Simulation summary

D022 VAl$_3$ (space group I4/mmm, no. 139), Ge incorporated on the vanadium sublattice, 1 of 9 replaced by r2SCAN → substitution energy 3.71 eV
indium bismuth oxide In$_2$BiO$_5$ (space group C2/c, no. 15) by r2SCAN → lattice constant a 10.97 Å, lattice constant b 5.708 Å, lattice constant c 7.713 Å
HfFePtAl (space group F-43m), (110) surface, 6.6 Å film by PBEsol (remark: doubtful) → computed band gap 0.00 eV
silver copper indium telluride Ag$_3$CuIn$_4$Te$_8$ (space group P$\bar{4}$, no. 81), Sb incorporated on the Te sublattice (next to 1 Ag, 1 Cu and 2 In), 1 of 16 replaced by r2SCAN+rVV10 → substitution energy 1.06 eV
TiF (space group R-3m) by MS-PBEl → density of states within about 0.2 eV of the Fermi level 0.325 states/eV per atom, mean Fermi velocity 1.676 10⁵ m/s
lanthanum palladium germanide La$_2$Pd$_5$Ge$_2$ (space group P4/mmm, no. 123), neutral vacancy on the Pd sublattice (14-fold site), calculated in a cell of 36 atoms by BEEF-vdW → density of states within about 0.4 eV of the Fermi level 0.509 states/eV per atom
intermetallic AgRhAl4Cu4 (space group P4/m) by PET-MAD-S 1.6 (machine-learned potential) (remark: doubtful: the cell and its end members may not have kept one structure) → energy of mixing from RhAl2Cu2 and AgAl2Cu2 in the P4/m structure -88.80 meV/atom
Mg5Cu4Zn (space group P4/mmm), (101) surface, 9.2 Å film by r2SCAN → work function 3.85 eV
Ru-Ni-Cu-Al compound Ru$_2$NiCuAl$_2$ (space group P4mm, no. 99) by r2SCAN → density of states within about 0.4 eV of the Fermi level 0.869 states/eV per atom
rubidium palladium hydride Rb$_2$PdH$_4$ (space group I4/mmm, no. 139), (100) surface, 15.0 Å thick by PBEsol → computed band gap 2.42 eV
zirconium niobium gallium carbide Zr$_3$NbGa$_2$C$_2$ (space group P3m1, no. 156), neutral vacancy on the C sublattice (next to 6 Zr), 32-atom cell, μ$_i$ = μ$_i$(pure element) by r2SCAN → formation energy 3.27 eV
ZrGe$_5$N$_8$ (space group I$\bar{4}$, no. 82) by r2SCAN → lattice constant a 6.977 Å, lattice constant c 6.915 Å
hexagonal WO$_3$ (space group P6$_3$/mcm, no. 193), F incorporated on the O sublattice (next to 1 W), 1 of 18 replaced by r2SCAN+rVV10 → substitution energy -0.75 eV
ordered BaIn$_{2.5}$Ga$_{1.5}$ (space group P$\bar{4}$m2, no. 115), neutral vacancy on the Ga sublattice (4-fold site), calculated in a cell of 30 atoms by HSE06 → density of states within about 0.4 eV of the Fermi level 0.247 states/eV per atom
hexagonal ZnTiO$_3$, Na incorporated on the Ti sublattice, 1 of 8 replaced by r2SCAN → substitution energy 10.80 eV
titanium tantalum boride Ti$_2$TaB$_6$ (space group P$\bar{3}$1m, no. 162), neutral antisite Ta on the Ti sublattice, calculated in a cell of 54 atoms by rMS-RPBEl → density of states within about 0.4 eV of the Fermi level 0.222 states/eV per atom